First-principles data

| Crystal | Symmetry | Functional | Result |
|---|---|---|---|
| monoclinic Al<sub>4</sub>Mn | Cm, No. 8 | r2SCAN | elastic modulus c<sub>44</sub> 62.7 GPa; elastic modulus c<sub>55</sub> 67.6 GPa; elastic modulus c<sub>66</sub> 54.0 GPa; elastic modulus c<sub>15</sub> 1.1 GPa; elastic modulus c<sub>25</sub> -4.2 GPa; elastic modulus c<sub>35</sub> 6.4 GPa |
| monoclinic Mg<sub>2</sub>AgKCl<sub>6</sub> | C2/c, No. 15 | r²SCAN+rVV10 | theoretical band gap E<sub>g</sub> 3.83 eV |
| monoclinic Bi<sub>2</sub>Sn<sub>3</sub>Ba<sub>2</sub> | C2/m, No. 12 | r²SCAN+rVV10 | barium 5d density of states at the Fermi energy per eV per barium atom 0.36; tin 5s density of states at the Fermi energy per eV per tin atom 0.079; tin 5p density of states at the Fermi energy per eV per tin atom 0.53; bismuth 6s density of states at the Fermi energy per eV per bismuth atom 0.041; bismuth 6p density of states at the Fermi energy per eV per bismuth atom 0.37 |
| Cs2AuCl | Cmcm | r²SCAN+rVV10 shifted to the HSE06 gap | index of refraction along a at a wavelength of 589 nm 2.13; refractive index n<sub>b</sub> at 589 nm 2.43; real part of the refractive index for E ∥ c at 589 nm 2.49 |
| Y3NbPt12 | P4/mmm | r2SCAN | formation enthalpy -0.98 eV per atom |
| cubic Zn<sub>4</sub>AuMg | F-43m, No. 216 | r2SCAN | Fermi-level DOS including spin-orbit effects 0.36 per eV per atom |
| monoclinic C<sub>14</sub>H<sub>11</sub>CsO<sub>4</sub> | C2/c, No. 15 | HSE06 | theoretical band gap E<sub>g</sub> 4.77 eV |
| orthorhombic Ir<sub>2</sub>NbYSb<sub>2</sub> | Pmn2<sub>1</sub>, No. 31 | r2SCAN | m<sub>e</sub>* along c 0.51 m_0; effective mass of electrons along the crystallographic a axis 0.74 m_0; electron mass parallel to the b-axis 1.5 m_0 |
| orthorhombic GaZn<sub>3</sub>Ag | Cmcm, No. 63 | r2SCAN | position of the reflectivity dip 720 nm; reflectivity at the dip wavelength 72 % |
| orthorhombic AuNi<sub>3</sub>La<sub>4</sub> | Pmm2, No. 25 | r2SCAN | average Bader volume per La atom 24.1 Å3; average Bader volume per Ni atom 22.2 Å3; average Bader volume per Au atom 29.5 Å3 |
| NaBaLaH6 | P3 | r²SCAN + spin-orbit coupling | VB spin splitting 0.00 meV; spin-splitting parameter α of the valence band 0.09 eV Å; conduction-band spin splitting 11 meV |
| monoclinic Bi<sub>5</sub>Au<sub>2</sub>Ba<sub>4</sub> | P2/m, No. 10 | r²SCAN+rVV10 | product of resistivity and electron mean free path along the least favourable axis 58.6 ×10⁻¹⁶ Ω m² |
| Ag2CuSbSe4 | I-42m | r²SCAN+rVV10 | real part of the relative permittivity at 633 nm 6.0; dielectric loss factor ε″ at 633 nm wavelength 3.8 |
| tetragonal AlReSi | P4/nmm, No. 129 | r²SCAN shifted to the HSE06 gap | ordinary refractive index at 589 nm 4.23; real part of the refractive index for E ∥ c at 589 nm 4.79 |
| tetragonal Rh<sub>3</sub>RuCa<sub>2</sub>Si<sub>4</sub> | P-4m2, No. 115 | r2SCAN | Rh–Si nearest-neighbor distance 2.36 Å; Ru–Si nearest-neighbor distance 2.36 Å; Ca–Si nearest-neighbor distance 3.17 Å |
| triclinic Mo<sub>2</sub>AgYO<sub>8</sub> | P-1, No. 2 | r2SCAN | energy above the hull (EAH) 37 meV/atom; crystal binding energy relative to isolated atoms 5.70 eV per atom; density 5.45 g/cc |
| PbGe3Br8 | R-3m | HSE06 | theoretical band gap E<sub>g</sub> 2.96 eV |
| monoclinic InAuMgCa | C2/m, No. 12 | r2SCAN | mean atomic volume 23.8 A^3/atom |
| tetragonal GaZnZr<sub>4</sub> | P4/mcc, No. 124 | r2SCAN | G 34.0 GPa; elastic modulus 92.3 GPa; Poisson's coefficient ν 0.36; density 6.84 g/cc; B 106 GPa; universal anisotropy index A^U 2.3 |
| rhombohedral AlGdO<sub>3</sub> | R-3c, No. 167 | r2SCAN | main component V<sub>zz</sub> of the EFG tensor at Gd 13.9 ×10²¹ V/m²; EFG asymmetry parameter η at the Gd site 0.00; unsigned quadrupole coupling constant (QCC) of Gd 427 MHz; highest NQR transition frequency for Gd 214 MHz; main component V<sub>zz</sub> of the EFG tensor at Al 0.28 ×10²¹ V/m²; EFG asymmetry parameter η at the Al site 0.00 |
| Hf3TaC4 | R-3m | r2SCAN | unscreened Drude plasma frequency ħω_p 4.92 eV; minimum unscreened plasma energy over polarizations 4.67 eV; lowest bulk plasmon energy 21.96 eV; solar absorptance of an opaque sample 53 %; daylight transmittance of a 10 nm film 36 %; spectral extent of optical hyperbolicity 0.00 eV |
| orthorhombic FeMnSiO<sub>4</sub> | Pnma, No. 62 | r²SCAN+U | magnetization M 0.00 μ_B/atom |
| orthorhombic Ga<sub>4</sub>Sc<sub>4</sub>La<sub>3</sub> | Immm, No. 71 | r2SCAN | bulk modulus B 58 GPa |
| K3PtH5 | P4/mbm | r2SCAN | mean Bader effective charge Q<sub>B</sub> of K 0.80 e; mean Bader effective charge Q<sub>B</sub> of Pt -0.23 e; mean Bader effective charge Q<sub>B</sub> of H -0.44 e |